According to r2SCAN+rVV10, Hf0.5Zr0.5O2:Cr (Pca2₁, 6.25% cation-site substitution, 1.56% of O sites vacant for charge balance) (fully relaxed, single Hf15Zr15Cr2O63 SQS) has a mean Born effective charge of Cr of 3.42 e, a mean Born effective charge of Hf of 5.22 e, a mean Born effective charge of Zr of 5.33 e and a mean Born effective charge of O of -2.62 e.
At the r2SCAN+rVV10 level, monoclinic P21/c HfO2 with 18.8% cation-site Cr doping and 4.69% of O sites vacant for charge compensation (fully relaxed, single Hf26Cr6O61 SQS) shows a mean Born effective charge of Cr of 3.22 e, a mean Born effective charge of Hf of 5.15 e and a mean Born effective charge of O of -2.51 e.